[r²SCAN+rVV10] C7H6BFO3 (#2): energy separation between the two highest valence bands = 0.00 eV
[r²SCAN] LiV2O6H (#15): electron effective mass at 2° from the c axis = 2.2 m_e, electron effective mass along b = 5.0 m_e, effective mass of electrons at an angle of 2° to the normal of the (100) plane = 6.3 m_e